Calculated properties

Within LAK on r2SCAN geometries, an O atom (bonded to 2 In, 1 Ga and 1 Zn; 3.39 Å from the defect) at an O vacancy holding two H (charge 0; as two H on metals; the missing O was bonded to 2 In, 1 Ga and 1 Zn; nearest metals Ga at 1.8 Å, In at 2.2 Å, In at 2.3 Å, Zn at 2.3 Å and In at 3.6 Å) in amorphous InGaZnO4 (cooled at 270 K/ps) (remark: such values missed their lab check; a learned potential made the glass) is found to have a ¹⁷O C_Q of 0.64 MHz.